Computed values

According to r2SCAN+rVV10, the Pd₂Te (2 1 0) surface (space group Pnma, orthorhombic) has a surface formation energy of 0.72 J/m².
According to r2SCAN+U, RaCr₂O₆ (space group C2/m, monoclinic) has a theoretical energy gap of 2.13 eV.